Computed values

Within PET-OMAD-S (machine-learned potential), Al3PN2 (space group P3m1) is found to have a bulk modulus B of 135 GPa.